Simulation summary

Task: estimate the BEEF-vdW result for C15 YFe₂.
Answer: ρ 6.71 g/cm^3, E_compound − E_competing phases -10 meV/atom and N(E_F) 1.15 per eV per atom